Simulation summary

Within PBEsol, Cl₄Cs₂F₂Ge (space group I4/mmm, tetragonal) ((001) biaxial strain, ε = +3%) is found to have an average electronic part of the relative permittivity of 2.546, an isotropically averaged refractive index n(λ → ∞) of 1.596 and an optical birefringence (extraordinary minus ordinary) of -0.064. O₆Sc₃Y (space group R3̄, rhombohedral) was studied in r²SCAN+D3(BJ)-ATM, where its average electronic part of the relative permittivity equals 4.040, its isotropically averaged refractive index n(λ → ∞) equals 2.010 and its optical birefringence (extraordinary minus ordinary) equals -0.123. Within PBEsol, Lu₃N₂O₃Sc (space group Cm, monoclinic) is found to have an average electronic part of the relative permittivity of 5.666 and an isotropically averaged refractive index n(λ → ∞) of 2.380. Ba2Cu2Cd2S5 (space group C2/m) (-1% uniaxial strain along [001]) was studied in PBEsol (remark: doubtful), where its average electronic part of the relative permittivity equals 7.370 and its isotropically averaged refractive index n(λ → ∞) equals 2.715. Within PBEsol, CdMg₃Te₄ (space group P4̄3m, cubic) is found to have an average electronic part of the relative permittivity of 6.247, an isotropically averaged refractive index n(λ → ∞) of 2.499 and an optical birefringence (extraordinary minus ordinary) of 0.000. ClI₄K₅ (space group Immm, orthorhombic) was studied in PBEsol, where its average electronic part of the relative permittivity equals 2.859 and its isotropically averaged refractive index n(λ → ∞) equals 1.691. Within PBEsol, PdS₈SrV₂ (space group P3̄, trigonal) (remark: doubtful) is found to have an average electronic part of the relative permittivity of 16.98 and an isotropically averaged refractive index n(λ → ∞) of 4.121. O₄SnTi (space group I4₁md, tetragonal) was studied in LDA, where its average electronic part of the relative permittivity equals 5.877, its isotropically averaged refractive index n(λ → ∞) equals 2.424 and its optical birefringence (extraordinary minus ordinary) equals 0.158.